DFT results

Q: What does DFT (LDA) give for tetragonal SnGaCuTe<sub>4</sub> (#82)?
A: The heat of formation is -0.18 eV/atom.

Q: What does DFT-r2SCAN give for Fr2CdTe2 (Ibam)?
A: The lowest zone-center optical phonon frequency (negative if imaginary) is 30.46 cm⁻¹, the average ε<sub>∞</sub> is 4.483 and the n<sub>∞</sub> (orientational average) is 2.117.

Q: What does DFT-HSE06 give for β-WB (Cmcm) (-1.2% uniaxial strain along [010]) (remark: without LO-TO splitting)?
A: The top zone-centre optical mode is 662 cm⁻¹.

Q: What does DFT (LDA) give for WC-type ZrTe?
A: The lowest zone-center optical phonon frequency (negative if imaginary) is 212.5 cm⁻¹.

Task: estimate the DFT-PBEsol result for tetragonal Sr<sub>2</sub>OPo (#129) (remark: doubtful: two programs disagree under PBEsol).
Answer: refractive index difference n<sub>e</sub> − n<sub>o</sub> -0.150

Q: What does DFT-HSE06 give for orthorhombic Ir<sub>5</sub>Ru (#65)?
A: The cell volume per atom is 13.8 Å³ per atom.

Task: estimate the DFT-HSE06 result for orthorhombic Ag<sub>2</sub>ScYS<sub>4</sub> (#35).
Answer: calculated band gap E<sub>g</sub> 1.97 eV

Q: What does DFT-HSE06 give for triclinic Ag<sub>4</sub>Ge<sub>2</sub>S<sub>2</sub>Te<sub>3</sub>Se (#1)?
A: The cell volume per atom is 27.3 Å³ per atom.

Task: estimate the rVV10 result for tetragonal SnSe<sub>2</sub> (#139) (remark: without LO-TO splitting).
Answer: top zone-centre optical mode 128 cm⁻¹

Q: What does r2SCAN+rVV10 give for monoclinic PdTeO<sub>3</sub> (#11) (ε<sub>biax</sub> = +1% in the (001) plane, all other strains zero)?
A: The energy difference ΔE with respect to the unstrained lattice is 0.819 meV atom⁻¹ and the mean in-plane stress (negative in compression) is 0.846 GPa.

Q: What does HSE12s give for Ti2CuGe (P4/mmm) (remark: without LO-TO splitting)?
A: The top zone-centre optical mode is 335 cm⁻¹.

Task: estimate the MACE-MPA-0 (machine-learned potential) result for tetragonal Ir<sub>2</sub>Mo<sub>5</sub>Ta (#115).
Answer: elastic tensor component C<sub>44</sub> 61.56 GPa, Voigt-Reuss-Hill Poisson ratio ν<sub>VRH</sub> 0.358, longitudinal acoustic velocity (polycrystalline average) 5.114 km s⁻¹, transverse sound velocity v<sub>t</sub> of the polycrystalline aggregate 2.405 km s⁻¹ and elastic Debye temperature θ<sub>D</sub> 322.6 K

Task: estimate the DFT-r2SCAN result for monoclinic SnGe<sub>3</sub>Se<sub>8</sub> (#5).
Answer: ε<sub>s</sub> 9.4

Task: estimate the DFT-r2SCAN result for rhombohedral AlScPAs (#160) ((11-20) in-plane biaxial strain of +1%).
Answer: cell volume per atom 24.7 Å³ per atom

Task: estimate the PET-MAD-S 1.6 (machine-learned potential) result for rhombohedral Li<sub>3</sub>Ba<sub>2</sub>Ge (#166) (in the Ba<sub>2</sub>Mg<sub>3</sub>Ge lattice) (remark: without LO-TO splitting).
Answer: top zone-centre optical mode 298 cm⁻¹

Task: estimate the DFT-HSE06 result for cubic ZnMnIn<sub>2</sub>F<sub>6</sub> (#225) ((110) in-plane biaxial strain of +2%) (remark: without LO-TO splitting).
Answer: top zone-centre optical mode 450 cm⁻¹